Simulation summary

Q: What does DFT (LDA) give for MgNiZn intermetallic (Imma) (at 3 GPa)?
A: The density of states within about 0.2 eV of the Fermi level is 0.417 states/eV per atom.

Q: What does DFT (LDA) give for lead germanide (PbGe) (P63mc) ((11-20) in-plane biaxial strain of +1.5%)?
A: The volume is 30 Å³/atom.

Q: What does DFT-r2SCAN give for ordered Ga0.25Al0.75N (P-43m) (+2% (001) biaxial strain, out-of-plane dimension fixed)?
A: The energy relative to the unstrained cell is 11.40 meV/atom and the mean in-plane stress, positive in tension is 8.511 GPa.

Q: What does DFT-PBEsol give for ytterbium niobium oxide (YbNb2O6) (P4/mmm)?
A: The volume is 13 Å³/atom.

Q: What does DFT (LDA) give for cerium iron iridium phosphide (CeFeIrP2) (I-4m2)?
A: The computed band gap is 0.0 eV.

Q: What does DFT-r2SCAN give for tungsten molybdenum oxide (WMoO5) (Amm2) ((001) in-plane biaxial strain of +1.2%)?
A: The density of states within about 0.2 eV of the Fermi level is 0.329 states/eV per atom, the energy relative to the unstrained cell is 6.089 meV/atom and the mean in-plane stress, positive in tension is 6.195 GPa.

Q: What does PBE+D3(BJ) give for tantalum tungsten sulfide (Ta2WS6) (Cm) ((001) in-plane biaxial strain of -1%)?
A: The density of states within about 0.2 eV of the Fermi level is 0.534 states/eV per atom, the energy relative to the unstrained cell is 3.292 meV/atom and the mean in-plane stress, positive in tension is -2.827 GPa.

Q: What does DFT-PBE give for Li2AuBi intermetallic (F-43m) (at 5 GPa)?
A: The computed band gap is 0.0 eV.

Task: estimate the DFT-PBEsol result for alpha-silicon nitride ((0001) in-plane biaxial strain of -0.8%).
Answer: strain normal to the (0001) plane 0.474 %

Task: estimate the DFT-PBEsol result for cesium scandium thallium chloride (Cs2ScTlCl6) (Fm-3m) (+1.6% (001) biaxial strain, out-of-plane dimension fixed).
Answer: mean electron effective mass 1.61 m_e

Task: estimate the PET-OMat-S (machine-learned potential) result for molybdenum mononitride (P63/mmc) ((0001) in-plane biaxial strain of -0.8%).
Answer: energy relative to the unstrained cell 2.773 meV/atom and mean in-plane stress, positive in tension -5.551 GPa

Task: estimate the PBE+U result for silver copper nickel fluoride (AgCu2NiF7) (P-1).
Answer: lattice constant a 7.044 Å, lattice constant b 7.295 Å and lattice constant c 7.306 Å